DFT results

According to HSE06-D3(BJ)//r2SCAN+rVV10, a neutral Sb atom on Si's site in clean As-terminated Si(001)-(2×1) (2.36 nm² cell) (remark: r2SCAN+rVV10 missed its lab check; its electronic state is in doubt) has a segregation energy from layer 9 to layer 2, negative if favorable of -0.28 eV, a third-layer segregation energy between the dimer rows, referenced to the ninth layer, negative if favourable of -0.10 eV, a segregation energy from the ninth to the fourth atomic layer (between the dimer rows), negative if favourable of -0.07 eV, a segregation energy from the ninth to the fourth atomic layer (under a dimer row), negative if favourable of 0.16 eV and an energy of the atom in the sixth layer relative to the ninth layer of 0.00 eV.